[r2SCAN] TiIrSi2 (Pmc21), (010) surface, 13.9 Å film: γ_surf = 1.6 J/m2
[PBEsol] (001)-oriented TiSiGe surface (No. 13), 9.0 Å film: γ_surf = 1.9 J/m2
[PET-OMAD-S (machine-learned potential)] (100)-oriented Ga₃As₂Sb surface (No. 5), 6.2 Å film: γ_surf = 0.6 J/m2
[r2SCAN+D3(BJ)] (0001)-oriented Cu₃Sn surface (No. 194), 8.6 Å film (remark: doubtful: it includes the strain energy of another functional's geometry): γ_surf = 1.5 J/m2
[PET-MAD-S 1.6 (machine-learned potential)] (10-11)-oriented LiAg₃ surface (No. 194), 10.1 Å film: γ_surf = 0.9 J/m2
[PET-OMat-S+D3(BJ) (machine-learned potential)] (110)-oriented GaP surface, 5.8 Å film: γ_surf = 1.1 J/m2 [experiment: surface energy = 1.9 J/m² (zinc-blende, (110) face)]
[PBEsol] (001)-oriented α-SrSi₂ surface, 8.1 Å film: γ_surf = 1.0 J/m2
[SevenNet-l3i5+D3(BJ) (machine-learned potential)] (010)-oriented ordered Sb₂Se₁.₅Te₁.₅ surface (No. 12), 6.2 Å film: γ_surf = 0.6 J/m2